First-principles data

Task: estimate the r2SCAN molecular dynamics result for one impact of a neutral 25 eV Ar atom on Si(111), with one H on each top Si atom, after 7.8 exchanges per nm² of H for F (incident along the normal, aimed at a point 0.1 Å from the highest Si atom, on a line that passes 0.10 Å from F 1.6 Å above the top and 0.10 Å from Si at the top, slab at 0 K, depths below the host's highest atom, negative above it) (remark: one trajectory, not a mean).
Answer: kinetic energy of the slab (at 1.2 fs) 0.00 eV, kinetic energy of the slab (at 7.1 fs) 0.00 eV, kinetic energy of the slab (at 13 fs) 0.07 eV, kinetic energy of the slab (at 20.5 fs) 4.29 eV, kinetic energy of the slab (at 21.9 fs) 6.09 eV and kinetic energy of the slab (at 51.2 fs) 17.44 eV